Computed values

r²SCAN+rVV10 gives the reaction butanal → butanal* (bound by its C and its O) on amorphous Al2O3 with 7.2 OH per nm² (1.11 nm² cell) (remark: one patch of a glass that a learned potential made; the slab has a lower form) a Bader charge of the reacting Al atom at the transition state of 2.60 e and a Bader charge of the reacting C atom at the transition state of 0.97 e.